Calculated properties

According to r²SCAN, the Mössbauer hyperfine parameters of 119Sn in ZrSnTe (zirconium tin telluride) [I4/mmm, no. 139] has an isomer shift against CaSnO3 or SnO2 (Sn) of 1.87 mm/s, a quadrupole splitting (Sn) of 1.55 mm/s, a field gradient Vzz (Sn) of -18.2 ×10²¹ V/m² and a field gradient's asymmetry (Sn) of 0.41.

At the r2SCAN+rVV10 level, Ca₅Sn₂Te₂ (calcium tin telluride) [Cmce, no. 64] shows an electron effective mass of 0.87 m_e.

According to r2SCAN+rVV10, BaSeS₃ [P2₁/m, no. 11] has a hole mass (along b) of 0.41 m_e, a hole mass (normal to the bc plane) of 0.86 m_e and a hole mass (along c) of 9.9 m_e.

At the r²SCAN level, W₅RuIr₄ intermetallic [P4/mmm, no. 123] shows a bulk modulus of 354 GPa.

At the HSE level, Sr4CoFeO8 [Cmmm] shows a theoretical least direct gap of 1.37 eV.

At the r2SCAN+U level, CaCuO₂ (calcium copper oxide) [Pnma, no. 62] shows a volume of 11 Å³/atom.

At the r²SCAN level, NbZnGaAl intermetallic [I4̄m2, no. 119] shows a resistivity times mean free path along worst axis of 16.4 ×10⁻¹⁶ Ω m².

According to r²SCAN, Ca₂Pd₉Bi intermetallic [P4/mmm, no. 123] has a mean Bader basin volume (Ca) of 11.4 Å³, a mean Bader basin volume (Pd) of 18.3 Å³ and a mean Bader basin volume (Bi) of 18.1 Å³.